Task: estimate the rev-vdW-DF2//r2SCAN+rVV10 result for the etch step *RuO + *Cl → RuOCl(g) (the Ru is an adatom, and takes Cl from the terrace) on Ru(0001) with 1.0 Cl/nm² on the terrace (surface area of 1.01 nm² per cell) (remark: not checked against measurements).
Answer: reaction energy with the products still adsorbed -0.04 eV

Task: estimate the optB88-vdW//rev-vdW-DF2 result for Mo(CO)₂(NO)* → Mo(CO)₂* + NO* on Mo(110) (remark: this method puts whole depositions too far uphill).
Answer: reaction energy with each species adsorbed separately 0.02 eV